Calculated properties

Compound	Symmetry	Functional	Modulus of rigidity (G) [GPa]	Young's modulus E [GPa]	observed
Ag7Te4	P1	r2SCAN+rVV10	14	39	-
calcite-type vanadium borate	-	r2SCAN+U	96	250	-
HfNi2Si2	I4/mmm	r2SCAN meta-GGA	86	224	-
HfNbMoN$_{3}$	R3, no. 146	r2SCAN meta-GGA	228	554	-
L21 Fe$_{2}$TaAl	-	r2SCAN meta-GGA	164	400	-
La$_{2}$NiBi	Pnma, no. 62	DFT (PBEsol)	24	64	-
Ba$_{3}$La$_{2}$Bi$_{3}$	P6$_{3}$/mcm, no. 193	r2SCAN+rVV10	20	51	-
Sc7C2O6	Fm-3m	r2SCAN meta-GGA	130	310	-
LaAl$_{2}$N$_{3}$	Cmc2$_{1}$, no. 36	r2SCAN meta-GGA	74	192	-
CsBa$_{6}$HfRu$_{4}$O$_{18}$	R3m, no. 160	r2SCAN+rVV10	41	105	-
HgZnBeTe$_{3}$	Pmn2$_{1}$, no. 31	r2SCAN+rVV10	24	62	-
LiHgGaF6	P-31c	r2SCAN+rVV10	24	66	-
Ba$_{27}$O$_{26}$(O$_{2}$)	I4/mmm, no. 139	r2SCAN meta-GGA	37	95	-
silicon carbide	P$\bar{3}$m1, no. 164	r2SCAN+rVV10	196	456	SiC (phase not stated): Young's modulus = 480 GPa; SiC (α, P63mc): shear modulus = 171 GPa
CuAl2O4	P4122	r2SCAN+U	92	241	-
MgV$_{2}$Si$_{4}$O$_{10}$(OH)F	P1, no. 1	r2SCAN+U	27	70	-